| Compound | Space group | Case | Functional | Remark | Result |
|---|---|---|---|---|---|
| clean RuAl(110) | - | C atom (bonded to 2 F, and to 2 Ru of the surface) of intact adsorbed CF2, 1.00 nm⁻² coverage | r²SCAN ΔSCF on r²SCAN+rVV10 geometries | not checked against measurements; at best metastable, as a reacted form is lower | E_B(C 1s) + Φ(adsorbate-free surface) − E_B(C 1s of C bonded to 2 F in gas-phase CF2) -6.72 eV; carbon 1s chemical shift (initial-state part, relative to carbon bonded to 2 F in CF2 vapour, after adding the work function of the surface without adsorbates) -0.96 eV; screening contribution to the C 1s binding energy shift with respect to C bound to 2 F in gaseous CF2, with the work function of the adsorbate-free surface added -5.76 eV |
| SiO2(101) (α-cristobalite, single SiOH: 4.9 nm⁻²) | - | C atom (in C2H7HfO3; bonded to 3 H and O; one of 2 alike) of the adsorbed product of the step O-Hf(OMe)3* + H2O → O-Hf(OH)(OMe)2* + MeOH (earlier: Hf(OMe)4 monomer binds at O-H and loses OMe as MeOH), 0.61 nm⁻² coverage | r²SCAN ΔSCF on r²SCAN+rVV10 geometries | not checked against measurements; the product may have lower forms | E_b(C 1s) − E_b(1s of C bonded to 3 H and O in gaseous Hf(OMe)4) -0.06 eV; initial-state part of the C 1s shift (relative to C bonded to 3 H and O in gaseous Hf(OMe)4) 0.66 eV; final-state (screening) part of the C 1s shift (relative to C bonded to 3 H and O in gaseous Hf(OMe)4) -0.72 eV |
| clean NiSi(010) slab (Miller indices referred to the Pnma cell with b shortest) | - | C atom (bonded to N and 2 C) of intact adsorbed aniline, 0.89 nm⁻² coverage | r²SCAN ΔSCF on r²SCAN+rVV10 geometries | not checked against measurements; the thin slab distorts; the surface is metastable, as it has a lower form | core-level C 1s binding-energy shift (relative to C bonded to N and 2 C in gaseous aniline, after adding the adsorbate-free surface's work function) -0.96 eV; initial-state part of the C 1s shift (relative to C bonded to N and 2 C in gaseous aniline, after adding the adsorbate-free surface's work function) 2.60 eV; final-state (screening) part of the C 1s shift (relative to C bonded to N and 2 C in gaseous aniline, after adding the adsorbate-free surface's work function) -3.56 eV |
| monoclinic HfO2(-111) hydroxylated to 2.3 bridged and 2.3 terminal OH groups/nm² | - | C atom (bonded to H and 2 C; one of 5 alike) of intact adsorbed benzaldehyde, 0.76 nm⁻² coverage | PBEsol ΔSCF on r²SCAN+rVV10 geometries | not checked against measurements | core-level C 1s binding-energy shift (relative to C bonded to H and 2 C in gaseous benzaldehyde, 1.39 and 1.39 Å from its heavy neighbours) -0.17 eV |
| bare W(110) surface | - | C atom (bonded to 3 C and Ru; one of 3 alike) of intact adsorbed (2,4-dimethylpentadienyl)(ethylcyclopentadienyl)ruthenium, 0.88 nm⁻² coverage | r²SCAN ΔSCF on r²SCAN+rVV10 geometries | not checked against measurements; partly dissociated, with a bond stretched by over 18% | core-level C 1s binding-energy shift (relative to C bonded to 3 C and Ru in gaseous Ru(EtCp)(dmpd), 1.43, 1.43, 1.50 and 2.15 Å from its heavy neighbours, after adding the adsorbate-free surface's work function) -0.34 eV; initial-state part of the C 1s shift (relative to C bonded to 3 C and Ru in gaseous Ru(EtCp)(dmpd), 1.43, 1.43, 1.50 and 2.15 Å from its heavy neighbours, after adding the adsorbate-free surface's work function) 2.08 eV; final-state (screening) part of the C 1s shift (relative to C bonded to 3 C and Ru in gaseous Ru(EtCp)(dmpd), 1.43, 1.43, 1.50 and 2.15 Å from its heavy neighbours, after adding the adsorbate-free surface's work function) -2.42 eV |
| beta-Si3N4 | P6_3/m | complex formed by a substitutional carbon impurity at the nitrogen site and a substitutional magnesium impurity at the silicon site, charge -1, on the N site with 3 Si at 1.73 Å, atom: C with 1 N at 1.67 Å, 2 Si at 1.82 to 1.83 Å and 1 Mg at 2.10 Å, part of the defect | PBEsol ΔSCF on r²SCAN geometries | such values missed their lab check | C 1s BE shift referenced to the carbon-on-silicon defect with charge 0 -6.43 eV |
| bare Si(100), with buckled dimers (p(2×2)) | - | C atom (bonded to H, N and 2 C; one of 2 alike) of intact adsorbed SiH3(NiPr2), coverage 0.85 per nm² | HSE06 ΔSCF on r²SCAN+rVV10 geometries | not checked against measurements; at best metastable, as a reacted form is lower | core-level C 1s binding-energy shift (relative to C bonded to H, N and 2 C in gaseous SiH3(NiPr2)) -0.26 eV |
| bare Ru(0001) surface | - | C atom (in CH3; bonded to 3 H, and to 2 Ru of the surface) of the adsorbed product of the step AlMe3 → AlMe2* + Me*, 0.99 nm⁻² coverage | PBEsol ΔSCF on r²SCAN+rVV10 geometries | not checked against measurements; the product may have lower forms | C 1s core-level shift (CLS) referenced to C coordinated by 3 H and Al in the free AlMe3 molecule, aligned to the vacuum level by adding the adsorbate-free surface's work function -0.36 eV |
| bare Mo(110) surface | - | C atom (bonded to H and 2 C, and to Mo of the surface; C-C 1.43 to 1.46 Å, C-surface Mo 2.21 Å; one of 2 alike) of intact adsorbed benzaldehyde, 0.89 nm⁻² coverage | RPBE ΔSCF on r²SCAN+rVV10 geometries | not checked against measurements | core-level C 1s binding-energy shift (relative to C bonded to H and 2 C in gaseous benzaldehyde, 1.38 and 1.39 Å from its heavy neighbours, after adding the adsorbate-free surface's work function) -2.17 eV |
| Al2O3/4H-SiC(0001) interface | - | C atom (bonded to 3 Si at 1.86 to 1.88 Å and 1 Al at 2.12 Å; 2.9 Å from the defect's centre; 0.8 Å into the 4H-SiC from the interface at the C face (000-1) of 4H-SiC) at a C dangling bond (backed by three Si) (charge -1; 0.9 Å into the 4H-SiC from the interface at the C face (000-1) of 4H-SiC) in a stack | HSE06 ΔSCF | atoms' shifts narrowly missed their lab check; one small model of the interface | C 1s BE shift vs. the same atom without the defect -0.83 eV |
| hydroxylated α-Al2O3(0001) surface with 15.3 bridging OH groups per nm² | - | C atom (in C6H15O3Si; bonded to 3 H and C; one of 3 alike) of the adsorbed product of the step O-H* + Si(OEt)4 → O-Si(OEt)3* + EtOH, 0.73 nm⁻² coverage | PBEsol ΔSCF on r²SCAN+rVV10 geometries | not checked against measurements; the product may have lower forms | core-level C 1s binding-energy shift (relative to C bonded to 3 H and C in gaseous Si(OEt)4) -0.59 eV |
| amorphous InGaZnO4 surface at a coverage of 6.9 OH per nm² | - | C atom (bonded to 2 O, and to O of the surface) of intact adsorbed CO2, 0.86 nm⁻² coverage | HSE06 ΔSCF on r²SCAN+rVV10 geometries | not checked against measurements; one small patch, and a learned potential made the glass; the surface is metastable, as it has a lower form; at best metastable, as a reacted form is lower; a bond of the surface opens | C 1s BE shift from C with 2 bonded O neighbors in CO2 vapor -3.37 eV |